First-principles data

Crystal; Symmetry; System; Theory; Volume per atom [Å^3/atom]
Si2GeSn; R3m; uniaxial strain ∥ [11-20]: -1%; DFT (PBEsol); 24.3